DFT results

We ran TPSS on TiZrCN [R3m] and found that its electronic DOS in a window of about ±0.4 eV centered on the Fermi energy is 0.297 states/eV per atom. When aluminum on the iron site in Fe4LaP12 [Im-3] (25% Al) is calculated with revPBE, the electronic DOS in a window of about ±0.4 eV centered on the Fermi energy is 0.180 states/eV per atom. When Al2NbSb2Sc [Pm] is calculated with PBEsol, the electronic DOS in a window of about ±0.4 eV centered on the Fermi energy is 0.416 states/eV per atom. We ran LDA on Al4CdCuO8 [F-43m] (remark: doubtful) and found that its electronic DOS in a window of about ±0.4 eV centered on the Fermi energy is 0.225 states/eV per atom and its spin polarisation in the vicinity of the Fermi level is -93.03 %. When germanium on the aluminum site (4-fold site) in Al4Sr [I4/mmm] (1 in 20) is calculated with PBEsol, the electronic DOS in a window of about ±0.4 eV centered on the Fermi energy is 0.297 states/eV per atom. When a neutral scandium monovacancy in B2NbSc [Pmc21] (32-atom cell) is calculated with LDA, the electronic DOS in a window of about ±0.4 eV centered on the Fermi energy is 0.557 states/eV per atom. We ran PBE on Cu6S5Se [P3m1] and found that its electronic DOS in a window of about ±0.4 eV centered on the Fermi energy is 0.315 states/eV per atom. When tin on the bismuth site in Bi3Th5 [P63/mcm] (16.7% Sn) is calculated with r2SCAN, the electronic DOS in a window of about ±0.4 eV centered on the Fermi energy is 1.080 states/eV per atom. When bromine on the tellurium site (site 1 of 3) in MoSeTe3V [P3m1] (1 in 12) is calculated with LDA (remark: doubtful: the average over energy may be far from the value at the Fermi level itself, and can even change the other way), the electronic DOS in a window of about ±0.4 eV centered on the Fermi energy is 0.493 states/eV per atom. We ran PBE on a neutral germanium monovacancy (site 1 of 6) in Ge2SiSn [Pm] (24-atom cell) and found that its electronic DOS in a window of about ±0.4 eV centered on the Fermi energy is 0.202 states/eV per atom. We ran r2SCAN on mercury on the aluminum site (next to 8 Rh) in Al5IrRh4 [P4/m] (1 in 15) and found that its electronic DOS in a window of about ±0.4 eV centered on the Fermi energy is 0.229 states/eV per atom. When As substituting for Se (next to 3 Mo) in TiMoSe4 [P-6m2] (6.25% As) is calculated with PBE+D3(BJ), the electronic DOS in a window of about ±0.4 eV centered on the Fermi energy is 0.453 states/eV per atom. When cadmium on the gold site in AuSnY [P63mc] (8.33% Cd) is calculated with PBEsol, the electronic DOS in a window of about ±0.4 eV centered on the Fermi energy is 0.263 states/eV per atom. When neutral antisite phosphorus on the manganese sublattice in MnNiP [P-62m] (27-atom cell) is calculated with r2SCAN, the electronic DOS in a window of about ±0.4 eV centered on the Fermi energy is 0.507 states/eV per atom, the spin polarisation in the vicinity of the Fermi level is -9.01 %, the cell spin magnetic moment is 24.68 μ_B and the highest spin magnetic moment among all atomic sites is 3.152 μ_B. We ran r2SCAN+D3(BJ) on a neutral Nb interstitial in SnHfNb2S8 [P3m1] (48-atom cell) and found that its electronic DOS in a window of about ±0.4 eV centered on the Fermi energy is 0.346 states/eV per atom. When Pt4S3Se3Te2 [Pm] is calculated with PBEsol, the electronic DOS in a window of about ±0.4 eV centered on the Fermi energy is 0.243 states/eV per atom.